r2SCAN run on scheelite-type hafnium germanate, (101) slab, top layer HfO, then O finished: change in distance of the outermost Hf atoms from the slab midplane on relaxation = -0.32 Å, change in distance of the outermost O atoms from the slab midplane on relaxation = 0.25 Å
r2SCAN run on Zn4Ba3Ge4 in Immm, (010) slab, top layer Zn4Ba3Ge4, then Zn4Ba3Ge4 finished: change in distance of the outermost Ba atoms from the slab midplane on relaxation = -0.09 Å
r2SCAN run on AgTlO2 in R-3m, (10-11) slab, top layer a half-occupied layer of Tl, then O finished: γ_surf = 1.02 J/m²
r²SCAN with HSE06 band edges run on WLa6O12 in R-3, substitutional Co impurity at the W site (remark: further charges may be stable) finished: emission FWHM at 300 K for electron capture in charge state -1 = 0.50 eV